Task: estimate the DFT-r2SCAN result for Mn2N (I41/amd).
Answer: largest atomic moment 3.26 μB, magnetisation 0.00 T, size of the spin polarisation at Fermi level 0.00 % and lead of parallel spins over the best other order -170 meV per magnetic atom
As measured, Mn2N (orthorhombic, Pbcn) has an ordered moment of 1.6 μB (for Mn, 120 K).

Task: estimate the r2SCAN+U result for ludwigite-type BMnNi₂O₅.
Answer: largest atomic moment 3.39 μB, magnetisation 0.00 T and lead of parallel spins over the best other order -20 meV per magnetic atom

Task: estimate the DFT-r2SCAN result for AlC₂Cr₂Ti (No. 194).
Answer: largest atomic moment 1.56 μB, magnetisation 0.00 T, size of the spin polarisation at Fermi level 0.00 % and lead of parallel spins over the best other order -38 meV per magnetic atom

Task: estimate the DFT-r2SCAN result for CoPb₄Pd₅Se₄ (No. 10).
Answer: largest atomic moment 1.73 μB, magnetisation 0.00 T, size of the spin polarisation at Fermi level 0.00 % and lead of parallel spins over the best other order -11 meV per magnetic atom

Q: What does DFT-HSE06 give for CaO₃V (No. 99)?
A: The largest atomic moment is 0.70 μB and the magnetisation is 0.00 T.

Q: What does DFT-r2SCAN give for SrCa2In2N4 (P21/m)?
A: The largest atomic moment is 0.25 μB, the magnetisation is 0.00 T, the size of the spin polarisation at Fermi level is 0.00 % and the lead of parallel spins over the best other order is -41 meV per magnetic atom.

Task: estimate the r2SCAN+U result for Ni2MoO6 (P6322).
Answer: largest atomic moment 1.66 μB, magnetisation 0.20 T and lead of parallel spins over the best other order 216 meV per magnetic atom

Task: estimate the r2SCANh result for CrNb₂O₆ (No. 136).
Answer: largest atomic moment 2.45 μB, magnetisation 0.00 T and lead of parallel spins over the best other order -4 meV per magnetic atom

Q: What does r2SCAN+U give for NiGeO3 (Pna21)?
A: The largest atomic moment is 1.69 μB, the magnetisation is 0.00 T and the lead of parallel spins over the best other order is -3.1 meV per magnetic atom.

Q: What does r2SCAN+U+rVV10 give for MgCrC2O6 (P-1)?
A: The largest atomic moment is 2.41 μB, the magnetisation is 0.00 T and the lead of parallel spins over the best other order is -1.2 meV per magnetic atom.

Q: What does r2SCAN+U give for Cu₄FeMnO₆ (No. 8)?
A: The largest atomic moment is 3.90 μB, the magnetisation is 0.00 T and the lead of parallel spins over the best other order is -33 meV per magnetic atom.

Q: What does DFT-r2SCAN give for filled skutterudite Fe₄Sb₁₂Tl?
A: The largest atomic moment is 1.74 μB, the magnetisation is 0.00 T, the size of the spin polarisation at Fermi level is 0.00 % and the lead of parallel spins over the best other order is -72 meV per magnetic atom.

Q: What does r2SCAN+U+rVV10 give for V2OCl4 (C2/m) (remark: the magnetic order is undecided)?
A: The largest atomic moment is 2.13 μB, the magnetisation is 0.33 T, the size of the spin polarisation at Fermi level is 100 % and the lead of parallel spins over the best other order is 3 meV per magnetic atom.

Task: estimate the DFT-r2SCAN result for Ag7Mg7Fe3AlO3F27 (P3).
Answer: largest atomic moment 3.69 μB, magnetisation 0.00 T and lead of parallel spins over the best other order -314 meV per magnetic atom

Task: estimate the r2SCAN+rVV10 result for InMoO4(O2) (C2/c) (remark: the magnetic order is undecided).
Answer: largest atomic moment 0.31 μB, magnetisation 0.00 T and lead of parallel spins over the best other order 0.0 meV per magnetic atom

Q: What does r2SCAN+U give for Fe₈O₁₈Ti₃ (No. 12)?
A: The largest atomic moment is 3.93 μB, the magnetisation is 0.00 T and the lead of parallel spins over the best other order is -217 meV per magnetic atom.

Task: estimate the r2SCAN+U result for AlF₃Mn₂O₂ (No. 7) (remark: the magnetic order is undecided).
Answer: largest atomic moment 4.24 μB, magnetisation 0.31 T and lead of parallel spins over the best other order -21 meV per magnetic atom

Q: What does DFT-r2SCAN give for CrLi₂NbO₈V₂ (No. 15) (remark: the magnetic order is undecided)?
A: The largest atomic moment is 2.36 μB, the magnetisation is 0.00 T and the lead of parallel spins over the best other order is -39 meV per magnetic atom.

Q: What does DFT-r2SCAN give for HfScSi (No. 26) (remark: the magnetic order is undecided)?
A: The largest atomic moment is 0.08 μB, the magnetisation is 0.02 T, the size of the spin polarisation at Fermi level is 4 % and the lead of parallel spins over the best other order is 1 meV per magnetic atom.

Q: What does r2SCAN+U give for FeMgO₁₂Sb₄ (No. 65)?
A: The largest atomic moment is 3.46 μB, the magnetisation is 0.00 T and the lead of parallel spins over the best other order is -5 meV per magnetic atom.

Q: What does DFT-r2SCAN give for AlCr₂N₄Ti (No. 123)?
A: The largest atomic moment is 2.22 μB, the magnetisation is 0.00 T, the size of the spin polarisation at Fermi level is 0.00 % and the lead of parallel spins over the best other order is -20 meV per magnetic atom.

Q: What does DFT-r2SCAN give for Co₃Ga₂ (No. 139) (remark: the magnetic order is undecided)?
A: The largest atomic moment is 1.76 μB, the magnetisation is 0.55 T, the size of the spin polarisation at Fermi level is 60 % and the lead of parallel spins over the best other order is -3 meV per magnetic atom.

Task: estimate the DFT-r2SCAN result for AlCu₃O₆ (No. 10) (remark: the magnetic order is undecided).
Answer: largest atomic moment 0.17 μB, magnetisation 0.06 T, size of the spin polarisation at Fermi level 12 % and lead of parallel spins over the best other order 3 meV per magnetic atom

Q: What does DFT-r2SCAN give for AuNi₂Pd₃ (No. 38)?
A: The largest atomic moment is 1.10 μB and the size of the spin polarisation at Fermi level is 57 %.

Task: estimate the DFT-r2SCAN result for CoCr₂Ga (No. 10).
Answer: largest atomic moment 3.11 μB, magnetisation 0.09 T and size of the spin polarisation at Fermi level 17 %
When CoCr2Ga (phase not stated) is measured, the saturation magnetisation is 0.0528 T (possibly incomplete atomic order).

Q: What does r2SCAN+rVV10 give for MgNi₄S₅ (No. 82)?
A: The largest atomic moment is 1.06 μB, the magnetisation is 0.00 T and the lead of parallel spins over the best other order is -47 meV per magnetic atom.

Task: estimate the DFT-r2SCAN result for Ti6Mn5Ir (Immm).
Answer: largest atomic moment 1.81 μB, magnetisation 0.23 T and size of the spin polarisation at Fermi level 76 %

Q: What does r2SCAN+U give for Fe₄MnO₈Sr (No. 162) (remark: the magnetic order is undecided)?
A: The largest atomic moment is 4.21 μB, the magnetisation is 0.33 T and the lead of parallel spins over the best other order is -325.6 meV per magnetic atom.

Task: estimate the DFT-r2SCAN result for BaFe₂Ge₂ (No. 139).
Answer: largest atomic moment 2.77 μB, magnetisation 0.00 T, size of the spin polarisation at Fermi level 0.00 % and lead of parallel spins over the best other order -96.7 meV per magnetic atom

Q: What does DFT-r2SCAN give for BeMnF6 (Cc) (remark: the magnetic order is undecided)?
A: The largest atomic moment is 2.32 μB, the magnetisation is 0.39 T and the lead of parallel spins over the best other order is -0.1 meV per magnetic atom.

Task: estimate the DFT-r2SCAN result for Be₄CoNi₃ (No. 146).
Answer: largest atomic moment 0.88 μB, magnetisation 0.00 T, size of the spin polarisation at Fermi level 0.00 % and lead of parallel spins over the best other order -5 meV per magnetic atom

Q: What does r2SCAN+rVV10 give for Nb₂O₇Rh (No. 15)?
A: The largest atomic moment is 0.33 μB, the magnetisation is 0.00 T, the size of the spin polarisation at Fermi level is 0.00 % and the lead of parallel spins over the best other order is -5 meV per magnetic atom.